We ran LDA on TaRuW₂Mo₂ [I4/mmm] (cell parameters taken from TaTiW₂Mo₂) and found that its electronic density of states near the Fermi level (within about 0.4 eV) is 0.974 states/eV per atom.